Calculated properties

According to GGA-PBEsol, monoclinic FeTi₂S₂Se₂ (space group C2/m, No. 12) has an a-axis lattice constant of 12.42 Å, a b of 3.370 Å, a lattice parameter c of 5.819 Å, a density ρ of 5.662 g/cm^3, a mean distance to the closest neighbouring atom of 2.350 Å and a β (conventional cell) of 115.8 deg.
According to GGA-PBE, orthorhombic SrPtSb₃ (space group Fmm2, No. 42) has an a-axis lattice constant of 7.536 Å, a b of 7.542 Å, a lattice parameter c of 9.776 Å, a density ρ of 7.746 g/cm^3, a mean distance to the closest neighbouring atom of 2.852 Å and a mean Sr–neighbor distance (18 nearest neighbors) of 3.783 Å.
According to GGA-PBEsol, monoclinic Mg₂SnGeN₄ (space group Pc, No. 7) has an a-axis lattice constant of 5.330 Å, a b of 5.713 Å, a lattice parameter c of 8.582 Å, a density ρ of 4.791 g/cm^3, a mean distance to the closest neighbouring atom of 1.942 Å and a β (conventional cell) of 128.3 deg.
At the GGA-PBEsol level, L11 NiCu shows an a-axis lattice constant of 2.472 Å and a lattice parameter c of 12.20 Å.